Simulation summary

formula & symmetry & case & theory & remark & isotropic hyperfine coupling constant of ¹⁷⁷Hf [MHz] & ¹⁷⁷Hf anisotropic hyperfine parameter b (A∥ = a + 2b) [MHz] \\
\hline
monoclinic HfO$_{2}$ & #14 & sulfur incorporated on the oxygen sublattice complexed with indium incorporated on the hafnium sublattice, charge 0, spin 1/2, on the O site with 3 Hf at a mean 2.08 Å, about C1 symmetry, nucleus: Hf with 6 O at 2.04 to 2.22 Å and 1 S at 2.84 Å, 2.84 Å from the atom with the most spin & r2SCAN on HSE06 geometries & this charge is never the stable one; the isotropic part lacks core polarization & 8.97 & 3.63 \\